[DFT-r2SCAN] Cl at the Σ7 (321)[-111] symmetric tilt grain boundary in fcc Rh, substituting for Rh 1.0 Å from the boundary plane, one solute atom per 0.81 nm² (remark: this method missed its lab check): segregation energy from substitutional solution in bulk rhodium (negative when the solute is bound) = -1.30 eV